Simulation summary

Crystal; Symmetry; Case; Functional; Result
LaNiAs2; #129; (100) surface plane, 9.9 Å thick; DFT-HSE06; calculated bandgap energy 0.0 eV
AgCuZn2; #166; (11-20) surface plane, 8.2 Å thick; DFT-r2SCAN; work function φ 4.0 eV
TiNbGaAl; #47; Ge incorporated on the Ga sublattice (Ge_Ga), 1/8 substitution; N12; near-Fermi-level density of states (DOS, window half-width ≈ 0.4 eV) 0.577 states/eV per atom
Co6SiGe3; #8; -; MACE-MPA-0 (machine-learned potential); "transverse sound velocity vt of the polycrystalline aggregate 2.838 km s⁻¹; ΘD (elastic) 407.9 K"
Ti4Cu2Al3Pt; Amm2; -; DFT-PBEsol; magnetization M 0.1 μB/atom
CrCo5; #8; (010) surface plane, 4.9 Å thick; MEAM (force field); E_surf 2.0 J/m²
Ta2RuPt; #12; (001) surface plane, 14.5 Å thick; DFT-HSE06; calculated bandgap energy 0.0 eV
LaCu2Sb2S2O4; Fmmm; -; DFT-r2SCAN; near-Fermi-level density of states (DOS, window half-width ≈ 0.4 eV) 0.352 states/eV per atom
NaBa2O6I; #225; -; DFT-PBEsol; formation energy -1.9 eV atom⁻¹
Sr4SbTe3; #221; Bi incorporated on the Sb sublattice (Bi_Sb), 1/4 substitution; DFT-HSE06; near-Fermi-level density of states (DOS, window half-width ≈ 0.4 eV) 0.473 states/eV per atom
Y6Au5Sn; Cmmm; (010) surface, 22.8 Å film; PET-OMat-S (machine-learned potential); E_surf 0.9 J/m²
HfSnS4; #11; two-dimensional crystal, 1-layer; SevenNet-0+D3(BJ) (machine-learned potential); formation energy -1.0 eV atom⁻¹